Simulation summary

According to r²SCAN, La3Ag3Si2Ge (space group P-6) (-0.5% biaxial strain in the (0001) plane) has a volume of 23 Å³ per atom. At the PBEsol level, ordered Ge<sub>0.25</sub>Si<sub>0.75</sub>C (space group Cm, #8) shows a volume of 11 Å³ per atom. According to PET-OMAD-S (machine-learned potential), Cs2ZrI6 (space group Fm-3m) (-0.8% biaxial strain in the (001) plane) has a volume of 42 Å³ per atom. At the LDA level, Al2PSb (space group R3m) (at 8 GPa) shows a volume of 22 Å³ per atom.